formula & space group & theory & HSE06 band gap including spin–orbit coupling [eV] \\
\hline
WMo$_{2}$Fe$_{3}$Ge$_{3}$ & No. 156 & HSE06 with spin-orbit coupling & 0.61 \\